CoB2 [P63/mmc] (on the lattice of RuB2) was studied in PET-MAD-S 1.6 (machine-learned potential), where its lowest optical phonon frequency at Γ (imaginary shown as negative) equals 75.38 cm-1.

Within r2SCAN, CdZn4Te5 [I-4m2] is found to have a lowest optical phonon frequency at Γ (imaginary shown as negative) of 35.21 cm-1, a mean phonon thermal conductivity κ_ph at a temperature of 300 K of 7.351 W/m-K, a lattice thermal conductivity perpendicular to the c axis at 300 K of 8.415 W/m-K and an average lattice thermal conductivity of the isotopically pure crystal at 300 K of 7.552 W/m-K.

Within PBEsol, SnSi3 [P-4m2] (at 2 GPa) is found to have a lowest optical phonon frequency at Γ (imaginary shown as negative) of 81.55 cm-1, a mean phonon thermal conductivity κ_ph at a temperature of 300 K of 47.59 W/m-K, a lattice thermal conductivity perpendicular to the c axis at 300 K of 52.39 W/m-K, a lattice contribution to the c-axis thermal conductivity at 300 K of 37.97 W/m-K and an average lattice thermal conductivity of the isotopically pure crystal at 300 K of 53.42 W/m-K.

Within PET-MAD-S 1.6 (machine-learned potential), HfNbCS [P-6m2] is found to have a lowest optical phonon frequency at Γ (imaginary shown as negative) of 76.10 cm-1.

Within HSEsol, As2 Bi1 La3 [P-3m1, no. 164] is found to have a lowest optical phonon frequency at Γ (imaginary shown as negative) of 72.11 cm-1.

Within r2SCAN, C49 TiSi2 (-2% (100) biaxial strain) is found to have a lowest optical phonon frequency at Γ (imaginary shown as negative) of 197.6 cm-1.

Within MACE-MPA-0 (machine-learned potential), O4 Pb1 Sr2 [I4/mmm, no. 139] is found to have a lowest optical phonon frequency at Γ (imaginary shown as negative) of -67.63 cm-1.

YHf2TaO8 [I-4m2] was studied in PBEsol, where its lowest optical phonon frequency at Γ (imaginary shown as negative) equals -84.11 cm-1, its relative permittivity ε_r (electronic contribution, averaged over directions) equals 4.870, its n_∞ (orientational average) equals 2.207 and its extraordinary minus ordinary refractive index equals 0.140.

Within SevenNet-0 (machine-learned potential), PbCd5S6 [R3] is found to have a lowest optical phonon frequency at Γ (imaginary shown as negative) of 37.13 cm-1.

Within PBEsol, As1 In5 N2 P2 [R3m, no. 160] (+0.8% (0001) biaxial strain) is found to have a lowest optical phonon frequency at Γ (imaginary shown as negative) of 32.16 cm-1.

Within PET-OMAD-S (machine-learned potential), Al7 Cd1 La2 [P4mm, no. 99] is found to have a lowest optical phonon frequency at Γ (imaginary shown as negative) of 39.05 cm-1.

Ag1 At4 In1 [I-4, no. 82] (+1.6% (001) biaxial strain, out-of-plane dimension fixed) was studied in r2SCAN, where its lowest optical phonon frequency at Γ (imaginary shown as negative) equals 19.35 cm-1, its relative permittivity ε_r (electronic contribution, averaged over directions) equals 4.777 and its n_∞ (orientational average) equals 2.186.

PtAgCu2 [P4mm] was studied in MACE-MPA-0 (machine-learned potential), where its lowest optical phonon frequency at Γ (imaginary shown as negative) equals 83.07 cm-1.

L12 FePt3 [Pm-3m] was studied in r2SCAN (remark: not the ground state), where its lowest optical phonon frequency at Γ (imaginary shown as negative) equals 105.4 cm-1.

Within PBEsol, Ge1 Mg1 Te2 [R-3m, no. 166] is found to have a lowest optical phonon frequency at Γ (imaginary shown as negative) of 71.38 cm-1.

Within SG4, Ru2 Sc3 Tl1 [P4/mmm, no. 123] (keeping the Sc3Ru2Al lattice) is found to have a lowest optical phonon frequency at Γ (imaginary shown as negative) of 78.50 cm-1.